Computed values

compound & system & theory & remark & +1/0 trap level above the Si₀.₅Ge₀.₅ valence band edge [eV] \\
\hline
normal Si–Si bond plus one extra H atom near the interface of SiO₂ with strain-relaxed Si₀.₅Ge₀.₅(001) & z = 0.7 Å into Si₀.₅Ge₀.₅, with z = 0 at interface 2 & HSE06 & one site in one model; a metastable level; this method missed its lab check & 0.56 \\